Crystal; Symmetry; Case; measured; Functional; Remark; Result
Ca3Pd2Au; -; (110)-oriented slab, approx. thickness 7 Å, Hg instead of the outermost Au; -; WC; doubtful; density of states within about 0.2 eV of the Fermi level 0.363 states/eV per atom
(001)-oriented tetragonal Li2Cu2TiS4 surface; No. 121; thickness t = 5.6 Å; -; MACE-MPA-0 (machine-learned potential); -; surface energy 0.38 J/m2
triclinic VMo2S4; No. 2; Ta(V) center, on 1 of 4 sublattice sites; -; MACE-MPA-0 (machine-learned potential); -; substitution energy 0.32 eV
AgCd2InS4; I-42m; Al substituting for In, 1 in 5; -; HSE03; -; "calculated widest gap near the Fermi level 1.696 eV; calculated gap between filled and empty levels 1.696 eV"
double perovskite Ba2HoNbO6; -; -; -; r2SCAN meta-GGA; -; volume 15.1 Å³/atom
B1 PbSe; -; Hf(Pb) center, on 1 of 16 sublattice sites; undoped PbSe (cubic, Fm-3m): band gap 0.28 eV; optB88-vdW; -; "calculated widest gap near the Fermi level 0.874 eV; calculated gap between filled and empty levels 0.000 eV"
rhombohedral BaCu4As2; No. 166; Sn(As) center, on 1 of 8 sublattice sites; -; HSE06 hybrid DFT; -; substitution energy 1.16 eV
ZrTiAg; -; (101)-oriented slab, approximately 10 Å thick; -; HSE12; -; calculated band gap 0.00 eV
(11-20)-oriented trigonal InAl3As3Sb surface; No. 156; thickness t = 10.4 Å; -; GAM; -; electron affinity 3.62 eV
(010)-oriented triclinic Pt7Cu4 surface; No. 2; thickness t = 4.6 Å; -; rMS-RPBEl; -; density of states within about 0.2 eV of the Fermi level 1.235 states/eV per atom
(010)-oriented monoclinic SrSb2 surface; No. 11; thickness t = 10.8 Å; -; DFT (PBEsol); -; work function 3.73 eV
NaReF6; Fm-3m; (001) surface, 8.4 Å film; -; SevenNet-0 (machine-learned potential); -; surface energy 0.11 J/m2
tetragonal Hf2NbGa; No. 123; -; -; PET-MAD-S 1.6 (machine-learned potential); -; energy of formation -0.24 eV/atom
(10-10)-oriented hexagonal Co5Ni surface; No. 189; thickness t = 3.7 Å; -; PBEsol+DMFT; -; "largest lasting moment of a d shell in the paramagnet 1.682 μB; largest instantaneous moment of a d shell 1.899 μB"
orthorhombic WP2; No. 36; Mg(W) center, on 1 of 12 sublattice sites; -; r²SCAN+SOC; -; density of states within about 0.4 eV of the Fermi level 0.210 states/eV per atom
rutile SnO2; No. 136; Ge(O) center, doped with 25% germanium; -; DFT (PBEsol); -; "reflectance at 589 nm 36.54 %; extinction coefficient at 589 nm 1.819; refractive index at 193 nm 1.747; extinction coefficient at 193 nm 1.260"